Relaxed structures from a DFT study of Sc on Si's site at the Si core of the Lomer edge dislocation in SiC (F-43m)

They can include metastable forms and reference structures, such as a clean host or a free molecule. Learned potentials proposed many of the starting structures, and made any amorphous part.

The defect in the dipole's cell (C280ScSi279, charge -1), relaxed in r2SCAN:
560
Lattice="15.3561 -15.482 -1.5404 15.3562 15.482 1.5401 0 0 12.3218" pbc="T T T"
Si 15.315 -13.822 0
C 13.917 -12.655 0
C 16.968 -12.725 0
Si 15.746 -9.397 0
Si 18.826 -9.44 0
Si 12.737 -9.32 -0.002
Si 9.728 -9.203 -0.001
C 20.431 -8.35 0
C 14.277 -8.265 0
C 17.313 -8.303 0
C 8.187 -8.19 -0.001
C 11.272 -8.208 -0.002
Si 6.648 -5.178 0.045
Si 9.727 -5.178 0.045
Si 12.73 -5.069 0.002
Si 15.73 -4.99 0.001
Si 18.819 -4.948 0
Si 21.966 -4.878 0
Si 25.122 -4.878 0
C 5.181 -4.057 0.006
C 11.194 -4.057 0.006
C 14.168 -3.91 0.002
C 17.216 -3.861 0
C 20.34 -3.79 0
C 26.748 -3.791 0
C 23.544 -3.692 0
Si 7.035 -1.031 0
Si 9.34 -1.031 -0.001
Si 4.181 -0.68 -0.005
Si 12.194 -0.68 -0.005
Si 1.126 -0.586 -0.001
Si 15.249 -0.586 -0.001
Si 18.354 -0.517 0
Si 28.733 -0.517 0
Si 21.55 -0.364 0
Si 25.538 -0.365 0
C 8.187 -4.299 0.227
C 15.069 -14.909 1.54
Si 14.075 -11.567 1.539
Si 17.123 -11.632 1.54
C 18.757 -10.555 1.541
C 15.665 -10.49 1.54
C 12.68 -10.378 1.538
Si 8.187 -7.186 1.549
Si 14.288 -7.197 1.541
Si 17.324 -7.192 1.541
Si 20.434 -7.202 1.54
Si 23.544 -7.206 1.54
C 12.781 -6.122 1.542
C 15.789 -6.083 1.541
C 18.867 -6.074 1.541
C 21.988 -6.033 1.54
Si 5.259 -3.013 1.543
Si 11.116 -3.013 1.542
Si 14.035 -2.822 1.539
Si 17.093 -2.759 1.54
Si 20.254 -2.666 1.54
Si 26.833 -2.666 1.54
Si 23.544 -2.536 1.54
C 3.931 -1.758 1.541
C 12.444 -1.758 1.541
C 15.463 -1.672 1.54
C 18.558 -1.613 1.54
C 28.529 -1.613 1.54
C 21.77 -1.481 1.54
C 25.317 -1.481 1.54
Si 6.231 1.447 1.545
Si 10.144 1.447 1.545
Si 3.049 1.598 1.54
Si 13.326 1.598 1.54
Si 16.416 1.66 1.54
Si 19.438 1.757 1.54
Si 27.649 1.757 1.54
Si 22.255 2.085 1.54
Si 24.832 2.085 1.54
C 8.187 2.422 1.544
C 4.774 2.667 1.545
C 11.6 2.666 1.545
C 14.763 2.757 1.54
C 17.814 2.826 1.54
C 20.701 3.046 1.54
C 26.387 3.046 1.54
C 23.544 3.321 1.54
Si 6.621 5.947 1.54
Si 9.754 5.947 1.54
Si 12.905 6.041 1.54
Si 15.985 6.085 1.54
Si 18.994 6.162 1.538
Si 22.003 6.279 1.54
C 8.187 7.114 1.54
C 11.3 7.132 1.54
C 14.418 7.179 1.54
C 17.454 7.217 1.54
C 20.459 7.274 1.538
Si 19.001 10.413 1.542
Si 12.912 10.534 1.541
Si 16.001 10.492 1.541
C 14.515 11.621 1.541
C 17.563 11.572 1.542
Si 11.284 -7.205 1.553
C 6.616 -6.215 1.569
C 9.758 -6.215 1.569
Si 8.187 -3.178 1.591
C 6.773 -2.038 1.551
C 9.602 -2.038 1.551
Si 15.316 -13.823 3.08
C 13.918 -12.657 3.079
C 16.969 -12.725 3.08
Si 15.749 -9.398 3.081
Si 18.826 -9.439 3.081
Si 12.744 -9.33 3.084
Si 9.732 -9.213 3.082
C 14.279 -8.268 3.081
C 17.313 -8.302 3.081
C 20.431 -8.349 3.081
C 8.187 -8.209 3.084
C 11.282 -8.227 3.088
Si 6.652 -5.169 3.089
Si 9.723 -5.169 3.089
Si 12.729 -5.073 3.081
Si 15.728 -4.988 3.081
Si 18.818 -4.947 3.081
Si 21.965 -4.878 3.081
Si 25.122 -4.878 3.081
C 8.187 -4.18 3.12
C 5.181 -4.06 3.083
C 11.194 -4.06 3.083
C 14.162 -3.907 3.081
C 17.213 -3.86 3.081
C 20.338 -3.79 3.081
C 26.749 -3.79 3.081
C 23.544 -3.691 3.081
Si 7.037 -1.029 3.083
Si 9.338 -1.03 3.082
Si 4.181 -0.676 3.079
Si 12.194 -0.676 3.079
Si 1.129 -0.584 3.08
Si 15.246 -0.584 3.08
Si 18.352 -0.516 3.08
Si 28.735 -0.516 3.08
Si 21.549 -0.364 3.08
Si 25.539 -0.364 3.08
C 5.895 0.388 3.083
C 10.48 0.388 3.083
C 2.799 0.516 3.081
C 13.575 0.516 3.081
C 16.662 0.573 3.08
C 19.76 0.67 3.08
C 27.328 0.671 3.08
C 22.725 1.067 3.08
C 24.362 1.066 3.08
Si 8.187 3.583 3.081
Si 4.904 3.767 3.082
Si 11.471 3.767 3.082
Si 14.608 3.85 3.08
Si 17.656 3.915 3.079
Si 20.608 4.099 3.079
Si 26.479 4.099 3.079
Si 23.544 4.288 3.079
C 6.595 4.79 3.082
C 9.78 4.79 3.082
C 12.974 4.927 3.082
C 16.066 4.992 3.08
C 19.051 5.104 3.079
C 22.012 5.268 3.078
C 25.075 5.268 3.078
Si 11.297 8.28 3.081
Si 14.407 8.29 3.081
Si 17.443 8.285 3.081
Si 20.446 8.277 3.093
C 9.743 9.449 3.081
C 12.864 9.408 3.081
C 15.942 9.399 3.082
C 18.95 9.36 3.083
Si 14.638 12.723 3.08
Si 17.696 12.66 3.08
C 16.268 13.81 3.081
C 15.069 -14.908 4.621
Si 14.079 -11.572 4.621
Si 17.125 -11.632 4.621
C 18.758 -10.556 4.62
C 15.666 -10.492 4.621
C 12.685 -10.388 4.621
Si 8.187 -7.192 4.621
Si 11.276 -7.198 4.621
Si 14.286 -7.197 4.621
Si 17.323 -7.191 4.621
Si 20.433 -7.202 4.621
Si 23.544 -7.206 4.621
C 6.636 -6.193 4.621
C 9.739 -6.193 4.621
C 12.777 -6.122 4.621
C 15.786 -6.082 4.621
C 18.866 -6.073 4.621
C 21.988 -6.033 4.621
Si 8.187 -3.168 4.621
Si 5.257 -3.014 4.621
Si 11.118 -3.014 4.621
Si 14.035 -2.822 4.621
Si 17.092 -2.758 4.621
Si 20.254 -2.666 4.621
Si 26.834 -2.666 4.621
Si 23.544 -2.536 4.621
C 6.771 -2.037 4.621
C 9.604 -2.037 4.621
C 3.931 -1.757 4.621
C 12.443 -1.757 4.621
C 15.462 -1.671 4.621
C 18.557 -1.612 4.621
C 28.53 -1.612 4.621
C 21.77 -1.48 4.621
C 25.317 -1.48 4.621
Si 6.231 1.441 4.621
Si 10.143 1.441 4.621
Si 3.049 1.598 4.621
Si 13.326 1.598 4.621
Si 16.415 1.659 4.62
Si 19.437 1.756 4.62
Si 27.65 1.756 4.62
Si 22.255 2.085 4.62
Si 24.833 2.085 4.62
C 8.187 2.418 4.621
C 4.777 2.663 4.621
C 11.598 2.663 4.621
C 14.762 2.757 4.62
C 17.813 2.825 4.619
C 20.7 3.045 4.619
C 26.388 3.045 4.619
C 23.544 3.32 4.619
Si 6.621 5.949 4.621
Si 9.754 5.949 4.621
Si 12.905 6.043 4.621
Si 15.982 6.084 4.621
Si 18.986 6.151 4.624
Si 21.999 6.269 4.623
C 8.187 7.115 4.621
C 11.3 7.133 4.621
C 14.418 7.179 4.621
C 17.452 7.214 4.621
C 20.449 7.255 4.628
Si 19.001 10.409 4.621
Si 12.913 10.535 4.621
Si 16.003 10.493 4.621
C 14.518 11.622 4.621
C 17.569 11.575 4.621
C 8.187 -4.18 6.122
Si 15.316 -13.823 6.162
C 13.918 -12.657 6.162
C 16.969 -12.725 6.161
Si 15.749 -9.398 6.161
Si 18.827 -9.441 6.161
Si 12.745 -9.331 6.158
Si 9.732 -9.213 6.159
C 20.431 -8.35 6.161
C 14.279 -8.268 6.161
C 17.314 -8.303 6.161
C 8.187 -8.209 6.158
C 11.282 -8.228 6.154
Si 6.652 -5.169 6.153
Si 9.723 -5.169 6.153
Si 12.729 -5.072 6.161
Si 15.728 -4.988 6.161
Si 18.818 -4.947 6.161
Si 21.965 -4.878 6.161
Si 25.122 -4.878 6.161
C 5.181 -4.06 6.159
C 11.194 -4.06 6.159
C 14.162 -3.907 6.161
C 17.213 -3.86 6.161
C 20.338 -3.79 6.161
C 26.749 -3.79 6.161
C 23.544 -3.691 6.161
Si 7.037 -1.03 6.159
Si 9.338 -1.03 6.159
Si 4.181 -0.676 6.162
Si 12.194 -0.676 6.162
Si 1.129 -0.584 6.162
Si 15.246 -0.584 6.162
Si 18.352 -0.516 6.161
Si 28.735 -0.516 6.161
Si 21.549 -0.364 6.161
Si 25.539 -0.364 6.161
C 5.895 0.388 6.159
C 10.48 0.388 6.159
C 2.799 0.516 6.161
C 13.575 0.516 6.161
C 16.662 0.574 6.161
C 19.76 0.671 6.161
C 27.328 0.671 6.161
C 22.725 1.068 6.161
C 24.362 1.067 6.161
Si 8.187 3.583 6.16
Si 4.904 3.767 6.16
Si 11.47 3.767 6.16
Si 14.606 3.849 6.161
Si 17.652 3.91 6.161
Si 20.606 4.095 6.161
Si 26.481 4.095 6.161
Si 23.544 4.284 6.161
C 6.595 4.79 6.16
C 9.78 4.789 6.16
C 12.973 4.926 6.16
C 16.065 4.99 6.161
C 19.046 5.094 6.161
C 22.011 5.26 6.161
C 25.076 5.26 6.161
Si 11.298 8.28 6.161
Si 14.408 8.29 6.161
Si 17.445 8.284 6.161
Si 20.455 8.284 6.161
C 9.743 9.449 6.161
C 12.865 9.409 6.161
C 15.944 9.4 6.161
C 18.953 9.36 6.161
Si 14.639 12.724 6.161
Si 17.696 12.66 6.161
C 16.269 13.811 6.161
C 15.067 -14.908 7.702
Si 14.075 -11.567 7.703
Si 17.123 -11.632 7.702
C 18.758 -10.557 7.701
C 15.665 -10.49 7.702
C 12.68 -10.378 7.703
Si 8.187 -7.186 7.693
Si 11.285 -7.205 7.689
Si 14.288 -7.197 7.7
Si 17.324 -7.192 7.701
Si 20.434 -7.202 7.701
Si 23.544 -7.206 7.701
C 6.616 -6.215 7.673
C 9.759 -6.215 7.672
C 12.781 -6.122 7.699
C 15.789 -6.083 7.7
C 18.867 -6.074 7.701
C 21.988 -6.034 7.701
Si 8.187 -3.178 7.651
Si 5.259 -3.013 7.699
Si 11.116 -3.013 7.699
Si 14.035 -2.822 7.702
Si 17.093 -2.759 7.702
Si 20.254 -2.666 7.701
Si 26.833 -2.666 7.701
Si 23.544 -2.536 7.701
C 6.773 -2.038 7.691
C 9.602 -2.038 7.69
C 3.931 -1.758 7.701
C 12.444 -1.758 7.701
C 15.463 -1.672 7.701
C 18.558 -1.612 7.701
C 28.529 -1.612 7.701
C 21.77 -1.48 7.701
C 25.317 -1.48 7.701
Si 6.231 1.447 7.697
Si 10.144 1.447 7.697
Si 3.049 1.598 7.702
Si 13.326 1.598 7.702
Si 16.415 1.659 7.702
Si 19.437 1.756 7.702
Si 27.65 1.756 7.702
Si 22.255 2.085 7.702
Si 24.833 2.085 7.702
C 8.187 2.422 7.698
C 4.775 2.666 7.697
C 11.6 2.666 7.697
C 14.762 2.757 7.701
C 17.813 2.825 7.703
C 20.7 3.045 7.703
C 26.387 3.045 7.703
C 23.544 3.32 7.703
Si 6.621 5.947 7.702
Si 9.754 5.947 7.702
Si 12.904 6.041 7.701
Si 15.982 6.083 7.701
Si 18.986 6.151 7.698
Si 21.999 6.269 7.7
C 8.187 7.114 7.701
C 11.299 7.132 7.701
C 14.417 7.178 7.701
C 17.452 7.214 7.701
C 20.449 7.254 7.694
Si 19.001 10.409 7.701
Si 12.913 10.535 7.702
Si 16.003 10.494 7.701
C 14.518 11.622 7.701
C 17.569 11.575 7.701
C 8.187 -4.299 9.014
Si 15.315 -13.822 9.242
C 13.917 -12.656 9.242
C 16.968 -12.725 9.242
Si 15.746 -9.397 9.242
Si 18.826 -9.441 9.241
Si 12.737 -9.32 9.244
Si 9.728 -9.203 9.242
C 20.431 -8.35 9.241
C 14.277 -8.265 9.242
C 17.313 -8.303 9.241
C 8.187 -8.19 9.243
C 11.272 -8.208 9.244
Si 6.648 -5.178 9.197
Si 9.727 -5.178 9.196
Si 12.73 -5.069 9.239
Si 15.73 -4.99 9.24
Si 18.82 -4.948 9.241
Si 21.966 -4.878 9.241
Si 25.122 -4.878 9.241
C 5.181 -4.057 9.236
C 11.194 -4.057 9.236
C 14.168 -3.909 9.24
C 17.216 -3.861 9.241
C 20.34 -3.79 9.241
C 26.748 -3.79 9.241
C 23.544 -3.691 9.241
Si 7.035 -1.031 9.242
Si 9.34 -1.031 9.242
Si 4.181 -0.681 9.247
Si 12.194 -0.68 9.247
Si 1.126 -0.586 9.243
Si 15.249 -0.586 9.243
Si 18.354 -0.517 9.242
Si 28.733 -0.517 9.242
Si 21.55 -0.364 9.242
Si 25.538 -0.365 9.242
C 5.897 0.399 9.226
C 10.478 0.399 9.226
C 2.799 0.515 9.241
C 13.576 0.514 9.241
C 16.664 0.574 9.242
C 19.761 0.671 9.242
C 27.327 0.671 9.242
C 22.725 1.067 9.242
C 24.362 1.067 9.242
Si 8.187 3.579 9.242
Si 4.905 3.763 9.242
Si 11.469 3.763 9.242
Si 14.608 3.849 9.242
Si 17.656 3.915 9.243
Si 20.608 4.099 9.243
Si 26.479 4.099 9.243
Si 23.544 4.288 9.243
C 6.595 4.788 9.241
C 9.78 4.787 9.241
C 12.972 4.924 9.242
C 16.066 4.991 9.242
C 19.051 5.104 9.244
C 22.012 5.268 9.244
C 25.075 5.268 9.244
Si 11.297 8.279 9.242
Si 14.407 8.29 9.241
Si 17.443 8.285 9.241
Si 20.446 8.277 9.229
C 9.743 9.448 9.242
C 12.864 9.408 9.241
C 15.942 9.399 9.241
C 18.95 9.36 9.239
Si 14.638 12.723 9.242
Si 17.695 12.66 9.243
C 16.268 13.81 9.242
C 15.067 -14.908 10.782
Si 14.074 -11.566 10.782
Si 17.123 -11.632 10.782
C 18.758 -10.557 10.782
C 15.664 -10.49 10.782
C 12.679 -10.378 10.782
Si 8.187 -7.168 10.782
Si 11.265 -7.175 10.782
Si 14.284 -7.194 10.782
Si 17.323 -7.192 10.782
Si 20.434 -7.202 10.782
Si 23.544 -7.207 10.781
C 6.647 -6.154 10.782
C 9.728 -6.154 10.782
C 12.777 -6.115 10.782
C 15.787 -6.082 10.782
C 18.867 -6.074 10.782
C 21.988 -6.034 10.782
Sc 8.188 -3.272 10.782
Si 5.242 -3.002 10.782
Si 11.133 -3.002 10.782
Si 14.057 -2.825 10.782
Si 17.101 -2.759 10.782
Si 20.257 -2.666 10.782
Si 26.83 -2.666 10.782
Si 23.544 -2.536 10.782
C 6.651 -1.924 10.782
C 9.725 -1.923 10.782
C 3.888 -1.767 10.782
C 12.488 -1.767 10.782
C 15.481 -1.674 10.782
C 18.565 -1.613 10.782
C 28.523 -1.613 10.782
C 21.773 -1.481 10.782
C 25.315 -1.481 10.782
Si 6.233 1.435 10.782
Si 10.142 1.435 10.782
Si 3.049 1.597 10.782
Si 13.326 1.596 10.782
Si 16.416 1.659 10.782
Si 19.438 1.757 10.782
Si 27.649 1.757 10.782
Si 22.255 2.085 10.782
Si 24.832 2.085 10.782
C 8.187 2.417 10.782
C 4.777 2.66 10.782
C 11.598 2.66 10.782
C 14.763 2.756 10.782
C 17.814 2.826 10.782
C 20.701 3.046 10.783
C 26.387 3.046 10.782
C 23.544 3.321 10.782
Si 6.621 5.947 10.782
Si 9.754 5.946 10.782
Si 12.905 6.041 10.782
Si 15.985 6.085 10.782
Si 18.994 6.162 10.784
Si 22.003 6.279 10.782
C 8.187 7.113 10.782
C 11.3 7.131 10.782
C 14.418 7.178 10.782
C 17.454 7.217 10.782
C 20.459 7.274 10.784
Si 19.001 10.413 10.78
Si 12.912 10.534 10.782
Si 16.001 10.492 10.781
C 14.515 11.621 10.782
C 17.563 11.572 10.78
C 5.897 0.399 12.338
C 10.478 0.399 12.338
C 2.799 0.515 12.323
C 13.576 0.515 12.322
C 16.664 0.574 12.322
C 19.761 0.671 12.322
C 27.327 0.671 12.322
C 22.725 1.067 12.322
C 24.362 1.067 12.322
Si 8.187 3.579 12.322
Si 4.905 3.763 12.322
Si 11.47 3.763 12.322
Si 14.608 3.85 12.322
Si 17.657 3.916 12.322
Si 20.61 4.101 12.322
Si 26.478 4.1 12.322
Si 23.544 4.289 12.322
C 6.595 4.788 12.322
C 9.78 4.788 12.322
C 12.973 4.924 12.322
C 16.067 4.992 12.322
C 19.052 5.104 12.322
C 22.013 5.269 12.322
C 25.074 5.27 12.322
Si 11.297 8.279 12.322
Si 14.408 8.29 12.322
Si 17.447 8.288 12.322
Si 20.466 8.307 12.322
C 9.743 9.448 12.322
C 12.864 9.408 12.322
C 15.943 9.399 12.322
C 18.954 9.366 12.322
Si 14.63 12.723 12.322
Si 17.674 12.657 12.322
C 16.25 13.808 12.322
